Calculated properties

At the PBEsol at r2SCAN's lattice level, a complex of the O self-interstitial and a Sn atom occupying a Hf lattice site in monoclinic HfO$_2$ (space group P2$_1$/c, no. 14) (q = 0, 3-coordinate O site, point group C1) shows a bond length O-O (at the defect) of 1.478 Å.
According to HSE06 at r2SCAN's lattice, a complex of the O self-interstitial and a Ge atom occupying a Si lattice site in α-quartz SiO$_2$ (q = 0, point group C1) has a bond length O-O (at the defect) of 1.443 Å.